formula & symmetry & case & method & average volume per atom [Å^3/atom] \\
\hline
Sr2Cu3Ge5 & No. 72 & - & DFT (r2SCAN) & 19.0 \\
Ce4Pd3Bi8 & P-4m2 & - & r²SCAN+rVV10 & 27.4 \\
Ni2MnTe3 & No. 59 & - & r²SCAN+rVV10 & 22.5 \\
Cu4InSn & No. 216 & spin-paired calculation & DFT (r2SCAN) & 15.0 \\